Simulation summary

| crystal | space group | method | result |
|---|---|---|---|
| manganese copper gallium nitride Mn<sub>4</sub>Cu<sub>2</sub>Ga<sub>2</sub>N | P4/mmm, #123 | r²SCAN | occupation n_3d per Mn atom 5.6; occupied Mn 3d band centre relative to E<sub>F</sub> -2.94 eV; occupation n_3d per Cu atom 9.7; occupied Cu 3d band centre relative to E<sub>F</sub> -3.42 eV; occupation n_4s per Ga atom 1.4; occupied Ga 4s band centre relative to E<sub>F</sub> -7.00 eV |
| rubidium cerium yttrium oxide Rb<sub>3</sub>CeY<sub>2</sub>O<sub>6</sub> | C2/m, #12 | r2SCAN+U | occupation n_4d per Y atom 1.2; centroid of the occupied Y 4d PDOS (E<sub>VBM</sub> = 0) -4.47 eV; occupation n_2p per O atom 5.0; centroid of the occupied O 2p PDOS (E<sub>VBM</sub> = 0) -4.00 eV |
| TiV3Fe4 | P4/mmm | r²SCAN | occupation n_3d per Ti atom 2.9; occupied Ti 3d band centre relative to E<sub>F</sub> -2.09 eV; occupation n_3d per V atom 3.9; occupied V 3d band centre relative to E<sub>F</sub> -2.40 eV; occupation n_3d per Fe atom 6.8; occupied Fe 3d band centre relative to E<sub>F</sub> -2.83 eV |
| Ba7AsS5 | Cmcm | r2SCAN+rVV10 | occupation n_5p per Ba atom 6.0; occupied Ba 5p band centre relative to E<sub>F</sub> -14.21 eV; occupation n_4s per As atom 1.8; occupied As 4s band centre relative to E<sub>F</sub> -9.70 eV; occupation n_4p per As atom 4.9; occupied As 4p band centre relative to E<sub>F</sub> -1.74 eV |
| LaPtBi (lanthanum platinum bismuthide) | P6<sub>3</sub>mc, #186 | r2SCAN+rVV10 | occupation n_6s per Bi atom 1.6; occupied Bi 6s band centre relative to E<sub>F</sub> -11.76 eV; occupation n_6p per Bi atom 3.4; occupied Bi 6p band centre relative to E<sub>F</sub> -3.37 eV |
| YAuSnSeS<sub>2</sub> | Cmcm, #63 | r2SCAN+rVV10 | occupation n_4p per Se atom 4.6; centroid of the occupied Se 4p PDOS (E<sub>VBM</sub> = 0) -3.28 eV; occupation n_3p per S atom 4.8; centroid of the occupied S 3p PDOS (E<sub>VBM</sub> = 0) -3.05 eV |
| Sc-Ru-In compound Sc<sub>3</sub>Ru<sub>2</sub>In<sub>3</sub> | P-62m, #189 | r²SCAN | occupation n_3d per Sc atom 1.8; occupied Sc 3d band centre relative to E<sub>F</sub> -1.82 eV; occupation n_4d per Ru atom 7.6; occupied Ru 4d band centre relative to E<sub>F</sub> -1.80 eV; occupation n_5s per In atom 1.2; occupied In 5s band centre relative to E<sub>F</sub> -5.84 eV |
| C<sub>4</sub>H<sub>10</sub>Cl<sub>3</sub>N<sub>2</sub>O<sub>2</sub>U | P-1, #2 | r2SCAN+rVV10 | occupation n_3p per Cl atom 5.5; centroid of the occupied Cl 3p PDOS (E<sub>VBM</sub> = 0) -4.58 eV |
| Cu<sub>2</sub>RhO<sub>2</sub>(SeO<sub>4</sub>) | C2/c, #15 | r2SCAN+U | occupation n_3d per Cu atom 9.5; occupied Cu 3d band centre relative to E<sub>F</sub> -2.67 eV; occupation n_4d per Rh atom 7.1; occupied Rh 4d band centre relative to E<sub>F</sub> -3.28 eV; occupation n_4p per Se atom 1.7; occupied Se 4p band centre relative to E<sub>F</sub> -7.26 eV |
| Zr-Rh-Al compound Zr<sub>2</sub>Rh<sub>3</sub>Al | P6<sub>3</sub>/mmc, #194 | r²SCAN | occupation n_4d per Zr atom 2.9; occupied Zr 4d band centre relative to E<sub>F</sub> -2.63 eV; occupation n_4d per Rh atom 8.3; occupied Rh 4d band centre relative to E<sub>F</sub> -3.09 eV; occupation n_3p per Al atom 2.2; occupied Al 3p band centre relative to E<sub>F</sub> -3.62 eV |
| CsTc(SO4)2 | P-3 | r²SCAN | occupation n_2p per O atom 4.7; centroid of the occupied O 2p PDOS (E<sub>VBM</sub> = 0) -5.73 eV |
| RhPb2 | I4/mcm | r²SCAN | occupation n_4d per Rh atom 8.5; occupied Rh 4d band centre relative to E<sub>F</sub> -2.21 eV; occupation n_6s per Pb atom 1.6; occupied Pb 6s band centre relative to E<sub>F</sub> -8.53 eV; occupation n_6p per Pb atom 2.3; occupied Pb 6p band centre relative to E<sub>F</sub> -3.27 eV |
| barium neodymium manganese oxide Ba<sub>5</sub>Nd<sub>8</sub>Mn<sub>4</sub>O<sub>21</sub> | I4/m, #87 | r2SCAN+U | occupation n_5p per Ba atom 5.9; centroid of the occupied Ba 5p PDOS (E<sub>VBM</sub> = 0) -12.67 eV; occupation n_5d per Nd atom 1.3; centroid of the occupied Nd 5d PDOS (E<sub>VBM</sub> = 0) -3.72 eV; occupation n_3d per Mn atom 5.2; centroid of the occupied Mn 3d PDOS (E<sub>VBM</sub> = 0) -2.94 eV |
| YPb2 | Cmcm | r²SCAN | occupation n_4d per Y atom 2.1; occupied Y 4d band centre relative to E<sub>F</sub> -1.85 eV; occupation n_6s per Pb atom 1.6; occupied Pb 6s band centre relative to E<sub>F</sub> -8.47 eV; occupation n_6p per Pb atom 2.6; occupied Pb 6p band centre relative to E<sub>F</sub> -2.20 eV |
| Er2MnC4 | P-1 | r²SCAN | occupation n_5d per Er atom 1.9; occupied Er 5d band centre relative to E<sub>F</sub> -3.97 eV; occupation n_3d per Mn atom 5.7; occupied Mn 3d band centre relative to E<sub>F</sub> -2.48 eV; occupation n_2p per C atom 3.2; occupied C 2p band centre relative to E<sub>F</sub> -4.97 eV |
| barium lanthanum platinum oxide BaLa<sub>2</sub>PtO<sub>5</sub> | P4/mbm, #127 | r²SCAN | occupation n_5d per Pt atom 8.3; centroid of the occupied Pt 5d PDOS (E<sub>VBM</sub> = 0) -2.56 eV; occupation n_2p per O atom 4.9; centroid of the occupied O 2p PDOS (E<sub>VBM</sub> = 0) -2.97 eV |
| RbSbH2Cl8 | P-1 | r2SCAN+rVV10 | occupation n_4p per Rb atom 6.0; centroid of the occupied Rb 4p PDOS (E<sub>VBM</sub> = 0) -8.77 eV; occupation n_5s per Sb atom 1.3; centroid of the occupied Sb 5s PDOS (E<sub>VBM</sub> = 0) -10.15 eV; occupation n_5p per Sb atom 2.2; occupation n_1s per H atom 0.4 |
| palladium arsenide Pd<sub>2</sub>As | Cmc2<sub>1</sub>, #36 | r²SCAN | occupation n_4d per Pd atom 9.2; occupied Pd 4d band centre relative to E<sub>F</sub> -3.16 eV; occupation n_4s per As atom 1.7; occupied As 4s band centre relative to E<sub>F</sub> -11.76 eV; occupation n_4p per As atom 3.4; occupied As 4p band centre relative to E<sub>F</sub> -4.60 eV |
| BaTeO<sub>3</sub> (barium tellurite) | P2<sub>1</sub>/c, #14 | r²SCAN | occupation n_2p per O atom 5.1; centroid of the occupied O 2p PDOS (E<sub>VBM</sub> = 0) -1.82 eV |
| cesium rubidium lanthanum bromide Cs<sub>2</sub>RbLaBr<sub>6</sub> | P2<sub>1</sub>/c, #14 | r2SCAN+rVV10 | occupation n_5p per Cs atom 6.0; centroid of the occupied Cs 5p PDOS (E<sub>VBM</sub> = 0) -6.19 eV; occupation n_4p per Rb atom 6.0; centroid of the occupied Rb 4p PDOS (E<sub>VBM</sub> = 0) -8.69 eV; occupation n_5d per La atom 1.6; occupation n_4f per La atom 0.2 |
| MnPd3Zn2 | Cmmm | r²SCAN | occupation n_3d per Mn atom 5.4; occupied Mn 3d band centre relative to E<sub>F</sub> -3.55 eV; occupation n_4d per Pd atom 9.5; occupied Pd 4d band centre relative to E<sub>F</sub> -3.47 eV; occupation n_3d per Zn atom 10; occupied Zn 3d band centre relative to E<sub>F</sub> -7.55 eV |
| La-Ag-Zn compound La<sub>3</sub>Ag<sub>8</sub>Zn<sub>3</sub> | C2/m, #12 | r²SCAN | occupation n_5d per La atom 2.5; occupied La 5d band centre relative to E<sub>F</sub> -2.20 eV; occupation n_4f per La atom 0.2; occupied La 4f band centre relative to E<sub>F</sub> -1.88 eV; occupation n_4d per Ag atom 9.8; occupied Ag 4d band centre relative to E<sub>F</sub> -5.09 eV |
| (O<sub>2</sub>)BiF<sub>6</sub> | P-1, #2 | r2SCAN+rVV10 | occupation n_2p per F atom 5.5; centroid of the occupied F 2p PDOS (E<sub>VBM</sub> = 0) -1.40 eV |
| Zr-Ag compound Zr<sub>3</sub>Ag<sub>5</sub> | P4/mmm, #123 | r²SCAN | occupation n_4d per Zr atom 3.1; occupied Zr 4d band centre relative to E<sub>F</sub> -1.37 eV; occupation n_4d per Ag atom 9.8; occupied Ag 4d band centre relative to E<sub>F</sub> -4.94 eV |